Calculations on a 2D slab of Sc2Se3 (bilayer, parallel stacking, Se over Sc) with PET-MAD-S 1.6+D3(BJ) (machine-learned potential) yield a binding energy per unit area between the two layers of 0.338 J m-2. Calculations on TaVIr2 [P4/mmm] (m/n superlattice, m = 1, n = 1) with AM05 yield a DOS near EF (about ±0.4 eV) of 0.843 states/eV per atom. With HISS+SOC, we obtain for Rh2PtAl4 [R-3m] a calculated band gap of 0.00 eV. With AM05, we obtain for Cs2CAs2 [C2/m] (remark: doubtful) an electron band mass of 1.22 m_e. Calculations on LiHg2InSe2S2 [P-4] (m/n superlattice, m = 2, n = 2) with r2SCAN yield a formation energy per atom of -0.65 eV per atom. With DD-r²SCANH, we obtain for Rb2SrCaAsP [Pmm2] (m/n superlattice, m = 1, n = 1) a calculated band gap of 2.36 eV. Calculations on ordered Al0.5Ga0.5N [P3m1] (m/n superlattice, m = 3, n = 3) with r2SCAN yield a directional harmonic mean hole mass ⟨1/mh*⟩⁻¹ of 0.694 m_e, a Hill shear modulus of 122.4 GPa, a Hill-averaged Young's modulus of 306.3 GPa, a Poisson's ratio (Voigt–Reuss–Hill average) of 0.251, a Vickers hardness HV from an empirical formula of 18.49 GPa and a polycrystalline longitudinal sound velocity of 8.808 km/s. With SevenNet-0 (machine-learned potential), we obtain for LaWFe [Imma] an elastic-constant Debye temperature TD of 150.1 K. Calculations on Ta3Au [P4/mmm] with r2SCAN yield a formation energy per atom of -0.04 eV per atom. With MS0, we obtain for AuIn [P6_3/mmc] a V/N of 21.7 Å3/atom. With HSE12s, we obtain for a sheet of ZnSnO3 (two layers, parallel, O over a deeper O) (remark: doubtful) an electron affinity of 6.02 eV. Calculations on TaNbNi3 [P4mm] (m/n superlattice, m = 1, n = 1) with revTPSS yield a DOS near EF (about ±0.4 eV) of 0.599 states/eV per atom.